First-principles data

SrAg₂SiTe₄ (I222), In dopant on a Si site, 1 out of 4 | DFT (r2SCAN) | calculated HOMO-LUMO energy gap ΔE_HL: 0.000 eV
TaFe2Al (P4/mmm) | r2SCAN+SOC | calculated HOMO-LUMO energy gap ΔE_HL: 0.000 eV
LiCaUF₈ (I4̄), neutral He interstitial defect, supercell size: 33 atoms | r2SCANh | calculated HOMO-LUMO energy gap ΔE_HL: 2.457 eV | total spin magnetic moment of the cell: 3 μB | largest local magnetic moment (spin contribution): 0.862 μB
Ga₂AlBP₄ (P3m1), neutral missing Ga atom (site 1 of 2), supercell size: 32 atoms | DFT (PBEsol) | calculated HOMO-LUMO energy gap ΔE_HL: 0.000 eV
Ag₃Hg₂In₃Te₈ (P4̄), Cd dopant on a Hg site (site 1 of 2), 1 out of 4 | BEEF-vdW | calculated HOMO-LUMO energy gap ΔE_HL: 0.073 eV
chalcopyrite ZnGeAs₂ (I4̄2d), Rh dopant on a Zn site, 1 out of 8 | hybrid DFT (HSE06) | calculated HOMO-LUMO energy gap ΔE_HL: 0.000 eV
V₂AgO₆ (P1̄) | hybrid DFT (HSE06) | calculated HOMO-LUMO energy gap ΔE_HL: 1.852 eV | largest local magnetic moment (spin contribution): 0.551 μB
ZrNb3O6 (R-3), W substituting for Nb, 1 in 12 | DD-r2SCANH | calculated HOMO-LUMO energy gap ΔE_HL: 1.271 eV | total spin magnetic moment of the cell: 1 μB | largest local magnetic moment (spin contribution): 0.458 μB
AgP2VS6, Zn substituting for P in a sheet, 1 in 4 | DFT (PBEsol) (remark: not the ground state) | calculated HOMO-LUMO energy gap ΔE_HL: 0.063 eV
SnO₂ (Pnma), neutral missing Sn atom (site 2 of 2), supercell size: 48 atoms | HSEsol | calculated HOMO-LUMO energy gap ΔE_HL: 1.198 eV | total spin magnetic moment of the cell: 4 μB | largest local magnetic moment (spin contribution): 0.758 μB
MgZn₆Se₅Te₂ (R3m), Au dopant on a Zn site (site 2 of 6), 1 out of 18 | PBEsol+D3 (remark: doubtful: the moment doesn't fit the electron count, so bands are partly filled on this k-mesh) | calculated HOMO-LUMO energy gap ΔE_HL: 0.000 eV
Ga₃N₂As (P6₃mc), neutral missing Ga atom (next to 3 N), supercell size: 48 atoms | B3PW91 | calculated HOMO-LUMO energy gap ΔE_HL: 0.000 eV
β-HgS | AM05 | calculated HOMO-LUMO energy gap ΔE_HL: 0.000 eV
K6Fe2O5 (Cm), neutral K vacancy (4-fold site), 26-atom cell | TPSS | calculated HOMO-LUMO energy gap ΔE_HL: 0.382 eV
Sn3Si13 (Cm), Co substituting for Si (site 5 of 13), 1 in 26 | DFT (r2SCAN) | calculated HOMO-LUMO energy gap ΔE_HL: 0.000 eV
Ba2Sr7 (P-31m) | r2SCAN+D3(BJ) | calculated HOMO-LUMO energy gap ΔE_HL: 0.000 eV